* hafnium niobium silicide (HfNb$_{2}$Si$_{2}$) (#127): HSE06 calculated band gap 0.00 eV
* Ru$_{2}$CuAl$_{3}$ intermetallic, thin (010)-oriented layer, ≈12-Å-thick layer, film plane {110} in the underlying cubic frame: HSE06 calculated band gap 0.00 eV
* Ga6Te2Se3S (Cm): revTPSS calculated band gap 1.36 eV
* zinc hafnium oxide (Zn$_{2}$HfO$_{4}$) (#55): r²SCAN+rVV10 calculated band gap 3.22 eV